Within DFT (PBEsol), TiCo intermetallic (space group No. 221) is found to have a net moment of 0.36 μB/atom.

MnRuAs4 (space group P2/m) was studied in PBEsol+SOC, where its net moment equals 0.25 μB/atom.